First-principles data

| Crystal | Case | Functional | Remark | Oxygen-17 quadrupolar coupling C_Q [MHz] |
|---|---|---|---|---|
| amorphous InGaZnO4 of low density (5.24 g/cm³) | O atom (bonded to 2 Ga and 1 Zn; 2.99 Å from the defect) at an O vacancy holding two H (charge +2; as one H on metal and a hydroxyl; the missing O was bonded to 2 In and 2 Zn; nearest metals In at 2.0 Å, In at 2.2 Å, Zn at 2.2 Å, Zn at 2.3 Å and Ga at 3.4 Å) | LAK on r2SCAN geometries | such values missed their lab check; a learned potential made the glass | 3.83 |